DFT results

* B3PAsSb (Cm, monoclinic): MACE-MPA-0 (machine-learned potential) atomic volume 14.5 Å³/atom
* BaAu2Sn (R-3m, rhombohedral): rMS-RPBEl density of states within about 0.2 eV of the Fermi energy 0.430 states/eV per atom, mean Fermi speed 7.062 10⁵ m/s
* SrPtAl2 (R-3m, rhombohedral), (11-20) slab, 4.3 Å thin film: hybrid DFT (HSE06) work function φ 2.56 eV
* Mg2BiPO6 (Cmcm, orthorhombic): LC-ωPBE calculated width of the largest electronic gap close to E_F 10.21 eV, calculated HOMO-LUMO gap 10.21 eV
* Hf5Ru4Co (P4/mmm, tetragonal), (101) slab, 9.4 Å thin film: DFT (r2SCAN) density of states within about 0.2 eV of the Fermi energy 0.401 states/eV per atom
* MoIr5 (C2/m, monoclinic), (010) slab, 7.7 Å thin film: r²SCAN+SOC (remark: doubtful: it includes the strain energy of another functional's geometry) surface energy γ 3.27 J/m^2
* La3Zn2 (I4/mmm), (101) surface, 3.7 Å film: DFT (r2SCAN) surface energy γ 0.92 J/m^2
* UPO4Cl (Cmcm, orthorhombic), (001) slab, 7.0 Å thin film: PBEsol+U (remark: doubtful: it includes the strain energy of another functional's geometry) surface energy γ 0.43 J/m^2
* NiAl5 (P4/mmm, tetragonal): MACE-MPA-0 (machine-learned potential) (remark: without LO-TO splitting) maximum zone-center phonon frequency (no LO-TO splitting) 280 1/cm
* Pb4S2SeTe (C2/m, monoclinic), (100) slab, 21.1 Å thin film: DFT (r2SCAN) electron affinity χ 4.31 eV
* Al (P4_132, cubic): hybrid DFT (HSE06) density of states within about 0.4 eV of the Fermi energy 0.344 states/eV per atom
* Zn3V2O8 (Cmce, orthorhombic), Fe at the Zn position (site 1 of 2), site fraction 1/6: hybrid DFT (HSE06) ΔE_sub -0.39 eV
* HfIrCuAl (F-43m, cubic), (110) slab, 8.8 Å thin film: DFT (r2SCAN) density of states within about 0.2 eV of the Fermi energy 0.540 states/eV per atom
* CuInSn (P4_2/mmc, tetragonal), (101) slab, 7.3 Å thin film: DFT-PBEsol work function φ 4.18 eV
* Zn8S3Se5 (R3m, rhombohedral): hybrid DFT (HSE06) calculated width of the largest electronic gap close to E_F 2.528 eV, calculated HOMO-LUMO gap 2.528 eV
* Au7In6Sn2 (R3, rhombohedral), Sb at the Sn position (10-fold site), site fraction 1/4: hybrid DFT (HSE06) density of states within about 0.4 eV of the Fermi energy 0.305 states/eV per atom